Simulation summary

MnNi2 in I41/amd by DFT (r2SCAN) -> μ₀M (noncollinearity allowed) 0.90 T, E_FM − E_min (minimum over collinear and non-collinear orders) 5 meV per magnetic atom